According to r2SCAN with HSE06 band edges, antisite S on the Se sublattice in Mg2ZnSeS2 (Cmc21, orthorhombic) (Δμ at the growth limit of lowest defect ΔH_f) has a formation energy E_f of the defect with charge 0 for a Fermi level at the top of the valence band of -0.03 eV.

According to r2SCAN with HSE06 band edges, Sc on Mg's site in Mg3Al14O24 (Cm) (site 2a at 0.17 0 0.42, in the growth that favours it most) (remark: further charges may be stable) has a formation energy E_f of the defect with charge +1 for a Fermi level at the top of the valence band of -3.54 eV.